Computed values

| compound | space group | system | functional | calculated band gap [eV] | observed |
|---|---|---|---|---|---|
| Bi2Sb2SSeTe4 | Cm | - | HSE06+D3(BJ) | 0.8 | - |
| ordered AlP0.6As0.4 | No. 44 | - | MVS | 2.0 | - |
| KAgSbCl6 | No. 5 | fixed KAgBiCl6 cell | MS1 | 0.0 | - |
| beta-PbO2 | P42/mnm | -0.75% uniaxial strain along [100] | HSE | 0.3 | unstrained PbO2 (β, P42/mnm): optical gap 1.7 eV |
| MgRh5 | No. 189 | +2% (0001) biaxial strain, out-of-plane dimension fixed | HSE03 | 0.0 | - |
| CaCdAl8O14 | C2 | +1.5% uniaxial strain along [010] | LDA | 3.2 | - |
| SrCaPt2Ga | No. 44 | - | HISS+SOC | 0.0 | - |
| GaAlNP | No. 156 | under uniaxial strain of -1.5% in the [11-20] direction | GGA-PBEsol | 0.0 | - |